Computed values

r2SCAN run on TaAl12 (Im-3) finished: wavelength of the reflectance dip = 540 nm, reflectance at the dip = 69 %
r2SCAN run on Y3Si5ON9 (Pbcm) finished: effective mass of electrons along the crystallographic c axis = 0.93 m0, electron effective mass along the b axis = 1.1 m0, a-axis electron effective mass = 1.1 m0
r2SCAN run on Ca3Au7Ga4 (C2/m) finished: nearest-neighbour Au–Ga distance = 2.55 angstrom, nearest-neighbour Ca–Au distance = 3.07 angstrom
r2SCAN+rVV10 run on PtTe (P42/mmc) finished: bulk/shear modulus ratio = 6.56, longitudinal speed of sound = 3.41 km/s, transverse speed of sound = 1.21 km/s, Debye-averaged speed of sound = 1.38 km/s, Θ_D = 138 K, κ_ph,min = 0.37 W m⁻¹ K⁻¹